DFT results

| Compound | Symmetry | Case | Theory | Remark | Result |
|---|---|---|---|---|---|
| aqueous cleavage of the Sn-O bond of Sn(CH3)(OH)2-OSn(OH)2CH3 (a cluster model of a tin-oxo resist) by acetic acid | - | 3 additional explicit H₂O, etchant at 1 mol L⁻¹, path starting with binding of the new group at the metal center | ωB97M-V/SMD//B3LYP-D4 | this method missed its lab check; the vibrations don't confirm a saddle; includes the metal's uptake of water; the metal may hold too few waters; forms with a further bridge, which can be much lower, were left out | electronic energy of the first saddle point (Sn–O bond making with H transfer) relative to the separated-reactant asymptote -79.8 kJ mol⁻¹ |
| germanium | Fd-3m, cubic | Si_Ge at a Lomer edge dislocation, Burgers vector 1/2⟨110⟩, line along ⟨110⟩, glide plane (001), core structure: 5/7 ring, one defect per 16.1 Å of line | HSE06 on r2SCAN geometries | not checked against measurements; an electronic state is unsure; the crystal between the cell's cores is strongly sheared | ground-state charge of the core-segregated defect, Fermi level 12% of the gap above the valence band edge 0.00 e; lowest-formation-energy charge state in the bulk crystal, E_F − E_V = 12% of E_g 0.00 e |
| α-cristobalite SiO2(101) with 4.9 single silanols per nm² | - | band of the Si-O stretch of O bonded to Hf and Si (mixed with the Hf-O stretch of O bonded to Hf and Si; one mode per cell) at the reacting site after the step O-Hf(NEtMe)(OH)2* + H2O → O-Hf(OH)3* + HNEtMe (earlier: Hf(NEtMe)4 binds at O-H and loses NEtMe as HNEtMe, then H2O replaces the grafted group's NEtMe with OH, releasing HNEtMe (twice)), 1.6 nm² cell | PBEsol | not checked against measurements; the product may have lower forms | absolute IR intensity A per cell (E-field perpendicular to the surface) 310 km/mol |
| tantalum disilicide | P6_222, hexagonal | Hf diffusion by exchange with a vacancy, substituting for Ta, as a complex with a vacant Ta site | optB86b-vdW on r2SCAN geometries | the same calculation in r2SCAN missed its lab check; an upper bound | E_a for diffusion at constant c_v 5.41 eV |